Simulation summary

crystal & case & theory & remark & Arrhenius activation energy for reaction from the adsorbed state (250 °C) [eV] & log10 of the prefactor of the reaction from the adsorbed state in s⁻¹ at 250 °C & decadic logarithm of the rate coefficient in s⁻¹ for reaction out of the adsorbed state at 250 °C & log10(k_rev/s⁻¹) at 250 °C & log10 of the reaction probability at 250 °C \\
\hline
amorphous Si3N4 with 4.3×10¹⁴ cm⁻² NH2 and 4.3×10¹⁴ cm⁻² NH & reaction [CO2]H* + RuO4 → [CO2]ORuO2(OH)* at a full inhibitor layer of HCOOH (bound by HCOOH + NH2* → CHO2* + NH3; 4.3 per nm²), less one molecule per cell,, 1.16 nm² slab cell, gas phase at 10 Pa & transition-state theory on r2SCAN+rVV10 & not checked against measurements; its edge-sharing tetrahedra may be unusually reactive; one patch of a glass that a learned potential made; the slab has a lower form; with estimated vibrations & 0.66 & 11.9 & 5.5 & -8.8 & -4.5 \\